crystal & space group & system & theory & coherence fraction κ$_C$/κ$_L$ at room temperature (PBEsol, BTE) [%] & proportion of heat-carrying phonon scattering caused by 4-phonon interactions at room temperature (Peierls-Boltzmann equation, DFT-PBEsol) [%] \\
\hline
Ba2SrWO6 & P21/c & temperature: 300 & DFT-PBEsol & 39 & 22 \\